DFT results

At the HSE06 on r²SCAN geometries level, an O atom (bonded to 4 Zn; 3.54 Å from the defect) at interstitial H (charge +1; as a hydroxyl; nearest metals Zn at 2.4 Å, Zn at 2.4 Å, Zn at 2.4 Å, Zn at 2.5 Å and Zn at 2.5 Å) in amorphous In-Zn oxide (In:Zn = 1:5) (remark: such values missed their lab check; a learned potential made the glass) shows a quadrupole coupling C_Q of ¹⁷O of -1.47 MHz. According to DFT-r2SCAN, an O atom (neighbours Ga at 1.85 Å (which has 4 O), In at 2.08 Å (5 O), In at 2.10 Å (6 O); 2.51 Å from the defect) at interstitial H (charge -1; as H on metal; nearest metals In at 1.8 Å, In at 2.1 Å, Zn at 2.6 Å, Ga at 3.1 Å and In at 3.2 Å) in In-Ga-Zn oxide (amorphous, 3:1:2 metal atomic ratio) (remark: such values missed their lab check; a learned potential made the glass; usually not the lowest form at this charge) has a quadrupole coupling C_Q of ¹⁷O of 5.06 MHz and a field-gradient asymmetry η of 0.21. At the LAK on r²SCAN geometries level, an O atom (bonded to 3 In and 1 Ga; 3.75 Å from the defect) at an O vacancy holding one H (charge -1; as H on metal; the missing O was bonded to 2 In, 1 Ga and 1 Zn; nearest metals Zn at 1.8 Å, In at 1.8 Å, Zn at 2.5 Å, In at 2.7 Å and In at 3.5 Å) in In-Ga-Zn oxide (amorphous, 4:1:1 metal atomic ratio) (remark: such values missed their lab check; a learned potential made the glass; it may ionize in a larger cell; metals trap two of the electrons, and in HSE06 such forms are almost never as stable as charge +1) shows a quadrupole coupling C_Q of ¹⁷O of -3.11 MHz. According to LAK on r²SCAN geometries, an O atom (bonded to 4 In; 3.51 Å from the defect) at interstitial H (charge -1; as H on metal; nearest metals In at 1.9 Å, In at 2.2 Å, In at 2.5 Å, In at 3.4 Å and In at 3.6 Å) in amorphous In-Ga-Zn oxide (In:Ga:Zn = 10:1:1) (remark: such values missed their lab check; a learned potential made the glass; usually not the lowest form at this charge; includes a lasting rearrangement of the glass) has a quadrupole coupling C_Q of ¹⁷O of 2.94 MHz. At the HSE06 on r²SCAN geometries level, an O atom (bonded to 3 Ga; 2.92 Å from the defect) at interstitial H (charge -1; as H on metal; nearest metals Ga at 1.5 Å, Ga at 2.3 Å, Ga at 3.0 Å, Ga at 3.4 Å and Ga at 3.5 Å) in non-crystalline Ga2O3 (remark: such values missed their lab check; a learned potential made the glass; usually not the lowest form at this charge; includes a lasting rearrangement of the glass) shows a quadrupole coupling C_Q of ¹⁷O of 4.22 MHz. At the HSE06 on r²SCAN geometries level, an O atom (bonded to 3 In; 3.69 Å from the defect) at an O vacancy (charge +2; the missing O was bonded to 4 In; nearest metals In at 2.4 Å, Ga at 2.4 Å, In at 2.6 Å, In at 2.7 Å and In at 2.7 Å) in In-Ga-Zn oxide (amorphous, 3:1:1 metal atomic ratio) (remark: such values missed their lab check; a learned potential made the glass; the structure isn't a minimum in HSE06) shows a quadrupole coupling C_Q of ¹⁷O of 5.91 MHz. At the LAK on r²SCAN geometries level, an O atom (bonded to 2 In and 1 Ga; 3.96 Å from the defect) at interstitial H (charge -1; as H on metal; nearest metals In at 1.9 Å, In at 1.9 Å, In at 2.9 Å, Zn at 3.3 Å and Ga at 3.4 Å) in In-Ga-Zn oxide (amorphous, 2:1:1 metal atomic ratio) (remark: such values missed their lab check; a learned potential made the glass; usually not the lowest form at this charge) shows a quadrupole coupling C_Q of ¹⁷O of 4.35 MHz. At the LAK on r²SCAN geometries level, an O atom (bonded to 3 In and 2 Ga; 3.87 Å from the defect) at interstitial H (charge +1; as a hydroxyl; nearest metals In at 2.5 Å, Ga at 2.6 Å, Ga at 2.7 Å, Zn at 2.7 Å and In at 3.0 Å) in non-crystalline InGaZnO4 (remark: such values missed their lab check; a learned potential made the glass; the sign means little, as η is near 1) shows a quadrupole coupling C_Q of ¹⁷O of -2.24 MHz. According to LAK on r²SCAN geometries, an O atom (bonded to 1 In, 1 Ga and 3 Zn; 3.98 Å from the defect) at interstitial H (charge -1; as H on metal; nearest metals In at 1.7 Å, Zn at 1.9 Å, Ga at 2.3 Å, Ga at 2.9 Å and In at 3.3 Å) in In-Ga-Zn oxide (amorphous, 1:3:2 metal atomic ratio) (remark: such values missed their lab check; a learned potential made the glass; usually not the lowest form at this charge) has a quadrupole coupling C_Q of ¹⁷O of 1.73 MHz. According to DFT-r2SCAN, an O atom (bonded to 3 In and 1 Zn at 2.02 to 2.35 Å) in amorphous In-Ga-Zn oxide (In:Ga:Zn = 2:2:1) (defect-free, quenched sample 6) (remark: such values missed their lab check; a learned potential made the glass) has a quadrupole coupling C_Q of ¹⁷O of -1.91 MHz and a field-gradient asymmetry η of 0.71. According to HSE06 on r²SCAN geometries, an O atom (bonded to 1 In, 1 Ga and 2 Zn; 2.52 Å from the defect) at an O vacancy holding two H (charge +2; as one H on metal and a hydroxyl; the missing O was bonded to 3 In and 1 Ga; nearest metals Ga at 1.8 Å, In at 2.3 Å, In at 2.3 Å, In at 2.3 Å and In at 3.5 Å) in In-Ga-Zn oxide (amorphous, 5:1:3 metal atomic ratio) (remark: such values missed their lab check; a learned potential made the glass) has a quadrupole coupling C_Q of ¹⁷O of 3.24 MHz. At the DFT-r2SCAN level, an O atom (bonded to 2 In and 1 Ga; 3.74 Å from the defect) at interstitial H (charge -1; as a hydroxyl; nearest metals Ga at 2.5 Å, In at 2.7 Å, Ga at 2.8 Å, In at 3.1 Å and Ga at 3.3 Å) in amorphous In-Ga-O with In:Ga = 1:1 (remark: such values missed their lab check; a learned potential made the glass; it may ionize in a larger cell; metals trap two of the electrons, and in HSE06 such forms are almost never as stable as charge +1; includes a lasting rearrangement of the glass) shows a quadrupole coupling C_Q of ¹⁷O of 5.35 MHz and a field-gradient asymmetry η of 0.20. According to HSE06 on r²SCAN geometries, an O atom (bonded to 2 In and 2 Zn; 3.61 Å from the defect) at interstitial H (charge +1; as a hydroxyl; nearest metals Zn at 2.2 Å, Zn at 2.5 Å, In at 2.6 Å, In at 2.7 Å and Ga at 2.9 Å) in In-Ga-Zn oxide (amorphous, 5:1:6 metal atomic ratio) (remark: such values missed their lab check; a learned potential made the glass) has a quadrupole coupling C_Q of ¹⁷O of 2.24 MHz. At the HSE06 on r²SCAN geometries level, an O atom (bonded to 2 In and 1 Ga; 3.06 Å from the defect) at an O vacancy holding one H (charge -1; as H on metal; the missing O was bonded to 2 In and 2 Ga; nearest metals Ga at 2.0 Å, In at 2.1 Å, In at 2.2 Å, Ga at 2.2 Å and In at 3.5 Å) in In-Ga-Zn oxide (amorphous, 3:2:1 metal atomic ratio) (remark: such values missed their lab check; a learned potential made the glass; metals trap two of the electrons, and in HSE06 such forms are almost never as stable as charge +1) shows a quadrupole coupling C_Q of ¹⁷O of 5.84 MHz. At the DFT-r2SCAN level, an O atom (bonded to 1 In, 1 Ga and 1 Zn; 2.90 Å from the defect) at interstitial H (charge -1; as H on metal; nearest metals Ga at 1.6 Å, Zn at 1.9 Å, Ga at 2.5 Å, Zn at 3.2 Å and Zn at 3.5 Å) in In-Ga-Zn oxide (amorphous, 1:3:6 metal atomic ratio) (remark: such values missed their lab check; a learned potential made the glass; usually not the lowest form at this charge) shows a quadrupole coupling C_Q of ¹⁷O of 4.36 MHz and a field-gradient asymmetry η of 0.56. At the DFT-r2SCAN level, an O atom (bonded to 1 Ga and 3 Zn; 2.71 Å from the defect) at interstitial H (charge -1; as a hydroxyl; nearest metals Zn at 2.5 Å, In at 2.5 Å, Zn at 2.6 Å, Zn at 2.6 Å and In at 2.7 Å) in In-Ga-Zn oxide (amorphous, 1:1:4 metal atomic ratio) (remark: such values missed their lab check; a learned potential made the glass; it may ionize in a larger cell; metals trap two of the electrons, and in HSE06 such forms are almost never as stable as charge +1; includes a lasting rearrangement of the glass) shows a quadrupole coupling C_Q of ¹⁷O of 2.14 MHz and a field-gradient asymmetry η of 0.89.